DFT results

* ordered MoAs₀.₂₅P₁.₇₅ [P3m1]: DFT (PBEsol) volume 16 Å³ per atom
* Ni₅Nb [F-43m], under 2 GPa pressure: hybrid DFT (HSE06) volume 11 Å³ per atom
* GaCoFeTi [F-43m]: SevenNet-0 (machine-learned potential) volume 12 Å³ per atom
* ScSnTe [P4/nmm], at 1 GPa: r2SCAN-L volume 25 Å³ per atom
* ZnBeTe₂ [P3m1], -1.5% biaxial strain parallel to (0001): DFT (PBEsol) volume 24 Å³ per atom
* CdLiNaO₂ [C2/m], +0.75% biaxial strain parallel to (001): r2SCAN+D3(BJ) volume 13 Å³ per atom
* RuMo₂V₃ [P4/mmm]: optB88-vdW volume 14 Å³ per atom
* Rh₄Cd₃MgGe₂ [Cm]: PET-OMat-S (machine-learned potential) volume 18 Å³ per atom